Calculated properties

Sn₅InPt₃ (space group Imm2, orthorhombic) by r²SCAN -> modulus of rigidity (G) 35 GPa, elastic modulus 94 GPa
Ca4Nb2O9 (space group P-3c1) by HSE06 -> calculated direct gap E_g^dir 5.60 eV
HfMgS₂ (space group P6₃/mmc, hexagonal) by r²SCAN -> crystallographic density D_x 6.42 g/cm³, signed distance to the hull of all other phases (positive above) 110 meV atom⁻¹, cohesive energy (E_coh) 5.07 eV per atom
Ir₂₄Y₈B₅ (space group Pm3̄m, cubic), neutral vacancy on the Y sublattice (V_Y) by r²SCAN -> net moment change per monovacancy (ΔM_vac) 0.00 Bohr magnetons
CaY8Bi7Te24 (space group R3m) by r²SCAN -> bulk modulus B_0 18 GPa
ZrHfN₂Cl₂ (space group R3m, rhombohedral), C substitutional on N (C_N) by r2SCAN+rVV10, against HSE06's band edges -> donor ionization energy ΔE_D from the conduction band edge 1.71 eV, defect acceptor level above the valence band edge 1.20 eV, depth of the deepest CTL from the closest band edge 1.20 eV, acceptor-related emission peak energy 1.34 eV, classical capture barrier height in the configuration coordinate diagram 0.88 eV
Bi₂₉In₃₁O(001) (space group Cm, monoclinic) by r²SCAN (remark: on the InBi14 side of (001), next to In and O) -> dissociative adsorption barrier of gas-phase H₂ (r2SCAN) 0.84 eV, r2SCAN saddle-point energy for H₂ dissociation 0.84 eV, energy of dissociatively adsorbed H₂ with adjacent fragments, using the r²SCAN functional -0.29 eV
H₄O₁₀USe₂ (space group P2₁/c, monoclinic) by HSE06 -> calculated direct gap E_g^dir 4.50 eV, calculated E_g (with SOC) 4.22 eV
Cd₄Te₃S (space group I4̄2m, tetragonal) by r²SCAN -> average volume per atom 32.5 A^3/atom
ZnSiN₂ (space group Pca2₁, orthorhombic) by r²SCAN -> modulus of rigidity (G) 128 GPa, elastic modulus 321 GPa
Zn2GaSbN4 (space group Pna21) by r²SCAN -> ion-clamped dielectric constant (r²SCAN) 6.41
Y2Cd5O8 (space group Immm) by HSE06 -> calculated band gap 1.72 eV
In₂Pd₉Ta (space group P4/mmm, tetragonal) by r²SCAN -> modulus of rigidity (G) 71 GPa, elastic modulus 188 GPa
Tl₂TeO₆ (space group P4₂/mnm, tetragonal) by GGA-PBEsol -> average volume per atom 13.5 A^3/atom
Ti₁₆Ge₈O₄₇Te (space group P1, triclinic) by HSE06 -> calculated E_g (with SOC) 3.23 eV, crystallographic density D_x 2.59 g/cm³, signed distance to the hull of all other phases (positive above) 67 meV atom⁻¹
Tl₄SeCl₂ (space group I4̄2d, tetragonal), S substitutional on Cl (S_Cl) by a hydrogen-like model (on r2SCAN+rVV10's band mass) (remark: a hydrogen-like estimate) -> depth of the deepest CTL from the closest band edge 0.01 eV, dopant acceptor ionisation energy from the valence-band edge 0.01 eV
Zr2Si2SbSe (space group P4/nmm) by r²SCAN -> modulus of rigidity (G) 85 GPa, elastic modulus 205 GPa
CdAg₂SiS₄ (space group I4̄, tetragonal) by r2SCAN+rVV10 -> average volume per atom 22.0 A^3/atom
Cd₂MgCs₂Te₄ (space group Ibam, orthorhombic) by r2SCAN+rVV10 -> modulus of rigidity (G) 11 GPa, elastic modulus 27 GPa
Sr₃As₂S₆ (space group P2₁/c, monoclinic) by optB86b-vdW -> total magnetic moment per atom 0.00 Bohr magnetons per atom
BiIn₈(110) (space group I4/mmm, tetragonal) by r2SCAN+rVV10 -> work function Φ 4.09 eV
Nb₂Ti₇C₆Sb₂ (space group C2/m, monoclinic) by r²SCAN -> bulk modulus B_0 162 GPa
Rh₂BaP₄(321) (space group I4/mmm, tetragonal) by r²SCAN -> work function Φ 3.69 eV
Ru2Ir2Si3As (space group P21/c) by r²SCAN -> crystallographic density D_x 11.04 g/cm³, signed distance to the hull of all other phases (positive above) 45 meV atom⁻¹, cohesive energy (E_coh) 6.07 eV per atom, density of states at the Fermi level 0.21 per eV per atom